Simulation summary

NiF3 (I41/a) was studied in r²SCAN+U, where its energy of formation equals -1.8 eV/atom.
Within rev-vdW-DF2, BiAuS2 (No. 12) is found to have an energy of formation of -0.2 eV/atom.
bromine nitrate (No. 19) was studied in r²SCAN+D4, where its energy of formation equals -0.1 eV/atom.
Within DFT (PBE), Lu2Mo3Si4 (P21/c) is found to have an energy of formation of -0.7 eV/atom.
Li5OBr3 (No. 123) was studied in DFT (PBE), where its energy of formation equals -1.6 eV/atom.
Mg(BrO3)2 (P-3) was studied in r2SCAN meta-GGA, where its energy of formation equals -0.5 eV/atom.
Within r²SCANh, Th3PaO8 (No. 65) is found to have an energy of formation of -4.1 eV/atom.
Within r2SCAN meta-GGA, Zr2GaAl3 (No. 194) is found to have an energy of formation of -0.6 eV/atom.
Zr2SbP (No. 194) was studied in r2SCAN meta-GGA, where its energy of formation equals -1.3 eV/atom.
Within r2SCAN meta-GGA, NiSi3P4 (No. 215) is found to have an energy of formation of -0.3 eV/atom.
Within r2SCAN meta-GGA, Y2Fe3Co (No. 166) is found to have an energy of formation of 0.0 eV/atom.
Na2CaSbH (No. 123) was studied in HSE06 hybrid DFT, where its energy of formation equals -0.6 eV/atom.